Simulation summary

Formula  Space group  System  observed  Theory  Remark  Result
Ti2SeS  Pmm2  +1.2% biaxial strain in the (010) plane  -  DFT (PBE)  doubtful  DOS within ~0.2 eV of E<sub>F</sub> 0.236 states/eV per atom
tetragonal In<sub>2</sub>AsSb  P-4m2  under 1.5 GPa  -  RPBE  -  lowest zone-center optical phonon frequency (negative if imaginary) 42.04 cm-1
RhNiCu  Fmm2  -  -  PET-OMat-S (machine-learned potential)  -  ΔE<sub>f</sub> 0.16 eV/atom
hexagonal ZrWB<sub>4</sub>  P-6m2  sheared by +5.4% between the [1-100] and [0001] axes  -  PET-MAD-S 1.6 (machine-learned potential)  -  strain energy 16.63 meV per atom; shear stress τ 9.845 GPa
CeTe3  -  sheet, +2% biaxial strain in its plane  -  SevenNet-l3i5 (machine-learned potential)  -  strain energy 9.302 meV per atom; mean in-plane 2D stress (positive = tensile) 2.899 N/m
monoclinic V<sub>2</sub>MoO<sub>6</sub>  P2<sub>1</sub>/c  -  -  PBE+U  -  magnetic moment 0.44 μB per atom
monoclinic Au<sub>2</sub>PbS<sub>3</sub>  Cc  -  -  PBE+D3  -  conduction-band effective mass 0.36 m₀
trigonal Si<sub>6</sub>CGe<sub>5</sub>  P3m1  +1.6% biaxial strain parallel to (0001), zero out-of-plane strain  -  DFT (PBE)  -  DOS within ~0.4 eV of E<sub>F</sub> 0.080 states/eV per atom; mean in-plane stress (negative in compression) 2.953 GPa
cubic ZrSiO<sub>4</sub>  F-43m  (110)-plane biaxial strain: -1.5%  -  r2SCAN meta-GGA  -  strain energy 3.546 meV per atom; mean in-plane stress (negative in compression) -1.585 GPa
tetragonal TlGaAs<sub>2</sub>  P4/mmm  -  -  DFT (PBEsol)  -  DOS within ~0.2 eV of E<sub>F</sub> 0.373 states/eV per atom
tetragonal RuCoAl<sub>2</sub>  I4<sub>1</sub>/amd  -  -  MACE-MPA-0 (machine-learned potential)  -  ΔE<sub>f</sub> -0.63 eV/atom
monoclinic MgZn<sub>3</sub>O<sub>4</sub>  Cm  -  -  DFT (PBE)  -  harmonic mean of the directional hole effective masses 0.656 m₀
orthorhombic SiGeO<sub>4</sub>  Cmmm  -  -  DFT (PBE)  -  ΔE<sub>f</sub> -2.09 eV/atom
MoCSi  I4mm  -0.8% biaxial strain in the (001) plane  -  DFT (PBEsol)  -  lowest zone-center optical phonon frequency (negative if imaginary) 103.5 cm-1
orthorhombic ZrO<sub>2</sub>  Pnma  -  ZrO2 (phase not stated): shear modulus 95 GPa (ceramic, 298 K, dense, CaO-stabilised), Young's modulus 200 GPa (structural ceramic), Poisson's ratio 0.31 (engineering ceramic), longitudinal speed of sound 7020 m/s (ceramic, sample density 5.70 g/cm3), transverse speed of sound 3660 m/s (ceramic, sample density 5.70 g/cm3)  DFT (PBEsol)  -  isotropic shear modulus μ (Hill approximation) 23.90 GPa; VRH Young's modulus 67.17 GPa; isotropic Poisson ratio (VRH) 0.405; isotropic aggregate V<sub>P</sub> 6.784 km/s; transverse sound velocity v<sub>t</sub> of the polycrystalline aggregate 2.711 km/s; Debye temperature Θ<sub>D</sub> from the average sound velocity 331.5 K
rhombohedral Hg<sub>2</sub>BiBr  R-3m  -  -  MACE-MPA-0 (machine-learned potential)  without LO-TO splitting  highest optical phonon frequency at Γ 64 cm-1
Cd3MnTe4  Pmm2  -  -  r2SCAN+rVV10  -  magnetic moment 0.00 μB per atom
monoclinic MnCo<sub>2</sub>P<sub>2</sub>O<sub>8</sub>  P2<sub>1</sub>/c  -  -  PBE+U  -  maximum atom-resolved spin moment 4.660 Bohr magnetons
monoclinic Co<sub>2</sub>Pt<sub>2</sub>GeSi<sub>3</sub>  Pm  -  -  PET-OMat-S (machine-learned potential)  -  incompressibility 171 GPa
GaS  -  2D sheet  -  SCAN  -  electron affinity χ 3.65 eV
monoclinic ZrGeSiO<sub>6</sub>  P2  -  -  r2SCAN meta-GGA  -  volume 18.2 Å^3/atom
TlGaAl2Sb4  P-4m2  -  -  PET-OMat-S (machine-learned potential)  -  volume 32.2 Å^3/atom
orthorhombic IrPtGe<sub>2</sub>  Pmn2<sub>1</sub>  under 12 GPa  -  DFT (PBEsol)  -  DOS within ~0.2 eV of E<sub>F</sub> 0.141 states/eV per atom
trigonal GeSi<sub>5</sub>  P3m1  -  -  HSE06 hybrid DFT  -  theoretical band-gap energy 1.16 eV
trigonal MgCdPI  P3m1  (0001)-plane biaxial strain: -0.5%  -  HSE06 hybrid DFT  -  theoretical band-gap energy 1.17 eV
orthorhombic TaV<sub>2</sub>WO<sub>8</sub>  Cmm2  with the lattice vectors of TaNb<sub>2</sub>WO<sub>8</sub>  -  RPBE  -  theoretical band-gap energy 0.00 eV
cubic ScPtSb  F-43m  with the lattice vectors of ScNiSb  -  DFT (PBE)  -  isotropic shear modulus μ (Hill approximation) 69.43 GPa; VRH Young's modulus 186.8 GPa; elastic stiffness coefficient c<sub>11</sub> 277.1 GPa; elastic stiffness coefficient c<sub>12</sub> 162.4 GPa; elastic stiffness coefficient c<sub>44</sub> 78.90 GPa
rhombohedral Cd<sub>3</sub>ZnSeTe<sub>3</sub>  R3m  under 0.5 GPa  -  DFT (PBEsol)  -  conduction-band effective mass 0.06 m₀
orthorhombic BaSnO<sub>3</sub>  Imma  uniaxial strain ∥ [001]: -1.6%  -  DFT (PBEsol)  -  distance from Sn to its farthest first-shell neighbor 2.071 Å
In<sub>3</sub>GaSe<sub>3</sub>S  -  2D sheet, biaxial in-plane strain ε = -2.4%  -  vdW-DF2  doubtful  ionization potential (IP) 6.10 eV
monoclinic TiSiN<sub>2</sub>O  Cc  (001)-plane biaxial strain: +2.4%  -  DFT (PBEsol)  -  volume 14.4 Å^3/atom
orthorhombic ZnSnN<sub>2</sub>  Pca2<sub>1</sub>  -  -  DFT (PBE)  -  ΔE<sub>f</sub> 0.14 eV/atom